First-principles data

Q: What does r²SCAN0 give for Aurivillius-phase strontium bismuth niobate in Cmc21 (remark: the highest of several in any direction)?
A: The LO phonon at Γ is 929 cm⁻¹.

Q: What does DFT (LDA) give for tetragonal bismuth oxychloride (remark: the highest of several in any direction)?
A: The LO phonon at Γ is 533 cm⁻¹.

Task: estimate the RPBE result for α-beryllium oxide (remark: the highest of several in any direction).
Answer: LO phonon at Γ 1050 cm⁻¹
Experiment gives it a zone-centre LO phonon of 1095 cm⁻¹ (wurtzite, single crystal, E1).

Task: estimate the r²SCAN+rVV10 result for trigonal lithium hexafluorozirconate (remark: the highest of several in any direction).
Answer: LO phonon at Γ 643 cm⁻¹

Q: What does DFT-HSE06 give for rock-salt niobium carbide in Fm-3m (remark: the same as its TO mode, since it is a metal in this method)?
A: The LO phonon at Γ is 547 cm⁻¹.

Q: What does BLYP give for CrSc3O6 in R-3 (remark: the highest of several in any direction)?
A: The LO phonon at Γ is 681 cm⁻¹.

Q: What does HSEsol give for cubic barium zirconate in Pm-3m (remark: the highest of several)?
A: The LO phonon at Γ is 717 cm⁻¹.

Task: estimate the DFT-PBEsol result for tetragonal barium molybdate (remark: the highest of several in any direction).
Answer: LO phonon at Γ 899 cm⁻¹

Task: estimate the PBE+D3 result for zinc oxide (ZnO) (remark: the highest of several in any direction).
Answer: LO phonon at Γ 534 cm⁻¹
In experiments on ZnO (P63mc), the zone-centre LO phonon is 574 cm⁻¹ (wurtzite, A1 (E parallel to c)).

Q: What does DFT-PBE give for spinel zinc cobaltite (remark: the highest of several)?
A: The LO phonon at Γ is 627 cm⁻¹.

Q: What does PBE0 give for zinc manganite (ZnMn2O4) in I41/amd (remark: the highest of several in any direction)?
A: The LO phonon at Γ is 744 cm⁻¹.

Q: What does B3LYP give for cadmium silicon phosphide chalcopyrite (remark: the highest of several in any direction)?
A: The LO phonon at Γ is 490 cm⁻¹.

Task: estimate the AM05 result for rock-salt europium telluride in Fm-3m (remark: the same as its TO mode, since it is a metal in this method).
Answer: LO phonon at Γ 120 cm⁻¹
When EuTe (phase not stated) is measured, the zone-centre LO phonon is 145 cm⁻¹ (1.8 K, resonant Raman scattering).

Q: What does DFT (LDA) give for elpasolite cesium sodium iron chloride (remark: the highest of several)?
A: The LO phonon at Γ is 302 cm⁻¹.

Task: estimate the r²SCAN0 result for gurimite (barium orthovanadate) (remark: the highest of several in any direction).
Answer: LO phonon at Γ 978 cm⁻¹

Task: estimate the HSEsol result for corundum-type Ta2Mg4O9 (remark: the highest of several in any direction).
Answer: LO phonon at Γ 830 cm⁻¹

Task: estimate the DFT-PBE result for ilmenite NiTiO3 in R-3 (remark: the highest of several in any direction).
Answer: LO phonon at Γ 682 cm⁻¹

Q: What does PBE+D3 give for spinel zinc gallate in Fd-3m (remark: the highest of several)?
A: The LO phonon at Γ is 638 cm⁻¹.

Q: What does DFT (LDA) give for β-Mo2Bi2O9 (remark: the highest of several in any direction)?
A: The LO phonon at Γ is 915 cm⁻¹.

Task: estimate the DFT-PBE result for iron phosphorus trisulfide (FePS3) in C2/m (remark: the highest of several in any direction).
Answer: LO phonon at Γ 563 cm⁻¹

Task: estimate the DFT-HSE06 result for cubic SrTiO3 in Pm-3m (remark: the highest of several).
Answer: LO phonon at Γ 782 cm⁻¹

Task: estimate the HSE06+D3 result for rubidium chlorate (RbClO3) in R3m (remark: the highest of several in any direction).
Answer: LO phonon at Γ 1076 cm⁻¹

Task: estimate the HSEsol result for potassium lead chloride (KPb2Cl5) in P21/c (remark: it relaxed far from the starting structure; the highest of several in any direction).
Answer: LO phonon at Γ 232 cm⁻¹

Q: What does BLYP give for sodium nitrite (NaNO2) in Imm2 (remark: the highest of several in any direction)?
A: The LO phonon at Γ is 1284 cm⁻¹.

Q: What does r²SCAN+D3 give for Co3O4 in Fd-3m (remark: D3 may have made this false; the highest of several; with HSE06's ε∞)?
A: The LO phonon at Γ is 717 cm⁻¹.

Task: estimate the DFT-PBEsol result for rutile zinc fluoride (remark: the highest of several in any direction).
Answer: LO phonon at Γ 489 cm⁻¹

Task: estimate the r²SCAN0 result for wolframite-type MgWO4 in P2/c (remark: the highest of several in any direction).
Answer: LO phonon at Γ 968 cm⁻¹

Task: estimate the DFT-PBE result for rubidium hexafluorozirconate (Rb2ZrF6) in P-3m1 (remark: the highest of several in any direction).
Answer: LO phonon at Γ 553 cm⁻¹

Task: estimate the PBE+D3 result for chalcopyrite-type zinc tin phosphide (remark: the highest of several in any direction).
Answer: LO phonon at Γ 355 cm⁻¹

Q: What does DFT-PBE give for SnZrS3 in Pnma (remark: the highest of several in any direction)?
A: The LO phonon at Γ is 321 cm⁻¹.

Q: What does PBE+D3 give for rhombohedral chromium tribromide (remark: D3 may have made this false; the highest of several in any direction)?
A: The LO phonon at Γ is 302 cm⁻¹.